Calculated properties

Pd3SbTe (space group Pmc21) was studied in r2SCAN, where its real part of the dielectric function at 633 nm equals -4.4 and its imaginary part of the dielectric function at 633 nm equals 20.
Mg3AuZn8 (space group R3m) was studied in r2SCAN, where its real part of the dielectric function at 633 nm equals -25 and its imaginary part of the dielectric function at 633 nm equals 42.
trigonal ZrRu₃Ga₂ (space group P3̄m1, no. 164) was studied in r2SCAN, where its real part of the dielectric function at 633 nm equals 9.0 and its imaginary part of the dielectric function at 633 nm equals 18.
Within r2SCAN, tetragonal VCrMn₂ (space group P4/mmm, no. 123) is found to have a real part of the dielectric function at 633 nm of 9.0 and an imaginary part of the dielectric function at 633 nm of 17.
Cu₂Cd Laves phase (space group P6₃/mmc, no. 194) was studied in r2SCAN, where its real part of the dielectric function at 633 nm equals -18 and its imaginary part of the dielectric function at 633 nm equals 8.9.
Within r2SCAN, Ca5In3 (space group P-62m) is found to have a real part of the dielectric function at 633 nm of -6.8 and an imaginary part of the dielectric function at 633 nm of 10.
orthorhombic CaLa₂PtAl₃Ge₂ (space group Amm2, no. 38) was studied in r2SCAN, where its real part of the dielectric function at 633 nm equals 8.4 and its imaginary part of the dielectric function at 633 nm equals 24.
cubic VCoRhGa (space group F4̄3m, no. 216) was studied in r2SCAN, where its real part of the dielectric function at 633 nm equals 30 and its imaginary part of the dielectric function at 633 nm equals 22.
Within r2SCAN, orthorhombic Nb₅Ru₆Ge (space group Immm, no. 71) is found to have a real part of the dielectric function at 633 nm of 11 and an imaginary part of the dielectric function at 633 nm of 35.
tetragonal YGaSn₂ (space group I4/mmm, no. 139) was studied in r2SCAN, where its real part of the dielectric function at 633 nm equals -8.6 and its imaginary part of the dielectric function at 633 nm equals 37.
La5RuGe2 (space group Pbam) was studied in r2SCAN, where its real part of the dielectric function at 633 nm equals 2.8 and its imaginary part of the dielectric function at 633 nm equals 19.
Within r2SCAN, orthorhombic Sc₂NiSn₆ (space group Cmmm, no. 65) is found to have a real part of the dielectric function at 633 nm of -4.4 and an imaginary part of the dielectric function at 633 nm of 27.